Calculated properties

HSE gives an interstitial silver atom (Ag$_\text{i}$) in rhombohedral LaAlO$_3$ (in the most stable geometry along its diffusion pathway) (remark: rough, as the host's stress is far from linear; the supercell may bias an open shell's anisotropy; depends on the cell's size; not checked against measurements) an algebraically smallest eigenvalue of P$_{ij}$, the elastic dipole tensor, in the +2 charge state with E$_F$ at the valence-band edge (positive if the crystal expands) of 22.0 eV, an elastic dipole P$_{mid}$ (intermediate eigenvalue, positive for outward expansion of the crystal), charge +2, E$_F$ = VBM of 26.1 eV and a maximum eigenvalue of the elastic dipole tensor P$_{ij}$ for q = +2 and E$_F$ = E$_{VBM}$ (positive = expansive) of 41.5 eV.

PBEsol on r2SCAN geometries predicts that nickel diffusion via vacancies in TiSi$_2$ (space group Cmcm, No. 63) (substituting for Si, with an Si vacancy partner, cell setting a < c < b) (remark: the same calculation in r2SCAN missed its lab check) has an activation energy for diffusion with a frozen-in vacancy concentration of 1.58 eV.

HISS gives Os on In's site in zinc-blende InP (space group F-43m) (net spin 0 μB at charge +1 and 1 μB at charge 0) (remark: such barriers missed their lab check, and real ones can be far lower) a Marcus activation energy for electron capture by the defect in charge state +1 of 0.21 eV, a classical hole capture barrier at charge 0 from the configuration coordinate diagram of 1.15 eV and a hole capture barrier from Marcus theory (initial charge state 0) of 0.99 eV.

r²SCAN predicts that B on Si's site next to a vacancy of Si in zinc-blende SiGe (space group F-43m) (an ordered alloy, charge 0, Cs symmetry, local vibrational mode: the highest of 3) (remark: the cell may be too small; may depend on the cell's size and k-points) has a fraction of the mode's kinetic energy localized on the defect's B atom of 0.93, a fraction of the mode's kinetic energy on a Ge atom 2.10 Å from the defect's B atom of 0.04 and an angle between ⟨100⟩ and the displacement of the defect B atom of 23 °.

binary-encounter-Bethe (BEB) theory on G0W0 levels//ωB97X-D3(BJ) predicts that gaseous GeF3Br (name: bromotrifluorogermane) (remark: not checked against measurements) has an electron energy at the ionization cross section maximum of 92 eV.

PBEsol on HSE06 geometries predicts that a C dangling bond (backed by three Si, a C adatom over a second-layer C) with N in place of the C (charge +2; 0.1 Å into the 4H-SiC from the interface at the Si face (0001) of 4H-SiC; nearest its centre are N at 0.0 Å, C at 1.6 Å and Si at 1.9 Å) in a stack of SiO$_2$/4H-SiC stack with (0001) and (000-1) interfaces (remark: atoms' shifts narrowly missed their lab check; one small model of the interface) has a defect-induced initial-state C 1s CLS of a single atom at 1.6 Å from the centre of the defect of 3.57 eV, a mean initial-state Si 2p core-level shift (CLS) in binding energy due to the defect for 2 atoms at 1.9 Å from its centre of 2.08 eV, a defect-induced initial-state Si 2p CLS of a single atom at 2.0 Å from the centre of the defect of 2.04 eV, a mean initial-state C 1s core-level shift (CLS) in binding energy due to the defect for 6 atoms at 3.3 Å from its centre of 1.19 eV, a defect-induced initial-state O 1s CLS of a single atom at 3.4 Å from the centre of the defect of 0.85 eV and a defect-induced initial-state Si 2p CLS of a single atom at 3.5 Å from the centre of the defect of 2.07 eV.

r²SCAN predicts that a sodium-on-tantalum substitution (Na$_\text{Ta}$) in Ta$_2$C (space group P$\bar{3}$m1, No. 164) (chemical potentials bounded by the elemental phases or spontaneous vacancy formation, competing compounds not considered) (remark: not checked against measurements) has a Na impurity formation energy in the Ta-rich limit, referenced to bulk Na of 4.54 eV and a Na impurity formation energy in the C-rich limit, referenced to bulk Na of 3.44 eV.

HSE06 ΔSCF on r2SCAN+rVV10 geometries gives a Sn atom (bonded to 4 Cl, and to O of the surface) of intact adsorbed SnCl4 on OH/H-terminated Si(100)-(2×1) (one of each per dimer, all OH on the same side of the dimer row) (surface coverage 0.85 nm⁻²) (remark: its lab check passed, but had no case like this; the surface is metastable, as it has a lower form; its calibration, in a metal, may not carry over; at best metastable, as a reacted form is lower; less sure, as electrons probably drifted into a level that the hole pulls down) a Sn 3d5/2 binding energy (referenced to the vacuum level of the adsorbate-free surface, calibrated to one measured line) of 492.28 eV.